Calculated properties

r2SCAN+rVV10 run on tantalum niobium selenide (TaNbSe4) in P-6m2, #187 finished: principal EFG component Vzz at the Ta site = -18.0 ×10²¹ V/m², Ta-site field-gradient asymmetry parameter = 0.04, modulus of the tantalum nuclear quadrupole coupling e²Qq/h = 1381 MHz, maximum tantalum nuclear quadrupole resonance (NQR) frequency = 296 MHz, principal EFG component Vzz at the Nb site = -7.84 ×10²¹ V/m², Nb-site field-gradient asymmetry parameter = 0.05
r2SCAN run on NaCl-type DyP finished: g(EF) = 0.081 per eV per atom
r2SCAN run on GaAl in C2/m finished: (ρλ)_max (worst transport axis) = 5.47 ×10⁻¹⁶ Ω m²
r2SCAN+rVV10 run on C6H3Li2N3O7 in P2_1, #4 finished: modulus of rigidity = 7.5 GPa, Young modulus = 20.0 GPa, Poisson's ratio (μ) = 0.33, density ρ = 1.89 g/cc, bulk modulus (K) = 19.7 GPa, elastic anisotropy index Aᵁ = 2.6